Simulation summary

Crystal; Space group; Theory; Remark; Highest optical phonon frequency at Γ [cm⁻¹]
Hf3Sc3Ru4Ir2; #123; SevenNet-l3i5 (machine-learned potential); without LO-TO splitting; 273